Computed values

formula	space group	case	method	remark	result
hexagonal niobium disilicide (NbSi<sub>2</sub>)	P6<sub>2</sub>22	fixed MoSi<sub>2</sub> cell	revPBE	-	average DOS within approximately ±0.2 eV of the Fermi level 0.401 states/eV per atom
Fe3Au	Pm-3m	-	WC	-	average DOS within approximately ±0.2 eV of the Fermi level 0.936 states/eV per atom; degree of spin polarisation around E<sub>F</sub> -63.31 %; max. atomic spin moment m<sub>s</sub> 2.509 Bohr magnetons
HfV2C2Si	P3m1	-2.4% biaxial strain in the (0001) plane	DFT-PBE	-	average DOS within approximately ±0.2 eV of the Fermi level 0.723 states/eV per atom; avg. in-plane stress (+ = tension) -6.877 GPa
cubic PbSn	Pm-3m	-	r2SCAN+rVV10	-	average DOS within approximately ±0.2 eV of the Fermi level 0.575 states/eV per atom
tetragonal ordered Sn<sub>0.5</sub>Ge<sub>0.5</sub>	I-4m2	-	DFT-PBE	-	average DOS within approximately ±0.2 eV of the Fermi level 0.456 states/eV per atom
rhombohedral Al<sub>2</sub>LaO<sub>6</sub>Ti	R32	fixed LaYAl<sub>2</sub>O<sub>6</sub> cell	DFT (r2SCAN)	-	average DOS within approximately ±0.2 eV of the Fermi level 0.277 states/eV per atom; degree of spin polarisation around E<sub>F</sub> 100 %; max. atomic spin moment m<sub>s</sub> 0.783 Bohr magnetons
TaTi3Si2Ge2	Pmmm	-	DFT-PBEsol	doubtful: the average over energy may be far from the value at the Fermi level itself, and can even change the other way	average DOS within approximately ±0.2 eV of the Fermi level 0.631 states/eV per atom
tetragonal ordered Al<sub>0.5</sub>Ga<sub>0.5</sub>Bi	P-4m2	-	DFT-PBE	-	average DOS within approximately ±0.2 eV of the Fermi level 0.302 states/eV per atom